[evGW0@r²SCAN] SnSb2Te4 (space group R-3m), +1.5% uniaxial strain along [1-100] (remark: doubtful): computed smallest direct gap = 0.359 eV
[PBEsol] MgHgCdS₃ (space group P3m1, No. 156): mean electron effective mass = 0.11 electron masses